Computed values

compound & symmetry & case & method & remark & result \\
\hline
amorphous InGaZnO4 of low density (5.24 g/cm³) & - & O atom (neighbours Zn at 1.92 Å (which has 4 O), In at 2.07 Å (4 O), In at 2.12 Å (4 O); 1.87 Å from the defect) at an O vacancy (charge +2; the missing O was bonded to 1 In, 1 Ga and 1 Zn; nearest metals Zn at 1.8 Å, In at 2.3 Å, Ga at 2.5 Å, Ga at 3.5 Å and In at 4.0 Å) & LAK ΔSCF on r²SCAN geometries & not checked against measurements; a learned potential made the glass; includes a lasting rearrangement of the glass; without the cell's charged background, about 0.2 eV higher per unit of positive charge & core-level O 1s binding-energy shift (relative to its element's mean in the defect-free film) 0.29 eV \\
α-alumina & - & aluminum self-interstitial ($\mathrm{Al_{i}}$), total magnetic moment 0 μB for q = +3 and 1 μB for q = +2 & HISS & one charge is never the lowest (negative U); this method missed its lab check & transition level above valence band (+3/+2) 7.70 eV; transition level below conduction band (+3/+2) 1.75 eV \\
gas-phase dissociative electron attachment e⁻ + Y(OH)(OiPr)2 → Y(OiPr)2 + OH⁻ & - & - & r²SCAN-D4//ωB97X-D3(BJ) & not checked against measurements & thermochemical threshold energy at 0 K 3.47 eV \\
monoclinic hafnium oxide & - & carbon atom occupying an oxygen lattice site adjacent to a zirconium atom occupying a hafnium lattice site ($\mathrm{C_{O}}$–$\mathrm{Zr_{Hf}}$), charge +3, spin 1/2, on the O site with 3 Hf at a mean 2.08 Å, about C1 symmetry, nucleus: Hf with 6 O at 2.06 to 2.19 Å and 1 C at 2.31 Å, 2.31 Å from the atom with the most spin & r²SCAN on HSE06 geometries & the isotropic part lacks core polarization & isotropic ¹⁷⁷Hf hyperfine coupling a 15.8 MHz; axial ¹⁷⁷Hf hyperfine coupling b (A∥ = a + 2b) 10.4 MHz \\
Si dangling bond back-bonded to three Si atoms near the Al$_{2}$O$_{3}$/Si(001) interface & - & 0.5 Å into the Si from interface 2, the lower (001) face of Si against Al2O3, total charge +1, reaction: Si-H → bare Si + H in a nearby bond & r²SCAN + transition-state theory with a kT/h prefactor & one path at one site in one model; the same calculation in HSE06 missed its lab check & log10 of the zero-point-corrected reverse rate per second (at 125 °C) 5.5; log10 of the zero-point-corrected reverse rate per second (at 400 °C) 8.8 \\
CH$_{2}$CHCCH(ads) on the mixed Si–Ti termination of C54-TiSi$_{2}$(131) (unit cell edges a < b < c) & - & - & detailed balance with unit sticking on RPBE//rev-vdW-DF2 & the same calculation in rev-vdW-DF2 missed its lab check on binding energies & log10 of the desorption rate constant in s⁻¹ (200 °C) -4.5; log10 of the desorption rate constant in s⁻¹ (300 °C) -0.4; log10 of the desorption rate constant in s⁻¹ (400 °C) 2.4 \\
orthorhombic titanium monosilicide & Pnma & vacancy-mediated nickel diffusion, replacing titanium, paired with a titanium vacancy, with b < c < a & r²SCAN & - & Bader charge of Ni (in the lowest state) -0.10 e; magnetic moment of Ni (in the lowest state) 0 μB; relaxation volume (in the lowest state) -6.5 Å³; shortest Ni-Si distance (in the lowest state) 2.44 Å; shortest Ni-Ti distance (in the lowest state) 3.16 Å \\
a-In-Zn-O (cation ratio In:Zn = 5:1) & - & In atom (with a share of the trapped electrons; neighbours O at 2.14, 2.25, 2.26 and 2.27 Å; nearest metal In at 3.03 Å; 3.35 Å from the defect) at interstitial H (charge -1; as a hydroxyl; nearest metals Zn at 2.5 Å, In at 2.6 Å, In at 2.6 Å, In at 2.7 Å and In at 3.1 Å) & r²SCAN & a learned potential made the glass; it may ionize in a larger cell; metals trap two of the electrons, and in HSE06 such forms are almost never as stable as charge +1; includes a lasting rearrangement of the glass & gain of s electrons in the atom's sphere (relative to the same atom without the defect) 0.12 \\